Computed values

Crystal, Space group, Case, Method, Density of states within about 0.2 eV of the Fermi level [states/eV per atom]
(101̄1)-oriented Co₆ZrGe₆ surface, "P6/mmm, No. 191", film thickness 11.5 Å, DFT-PBE, 0.691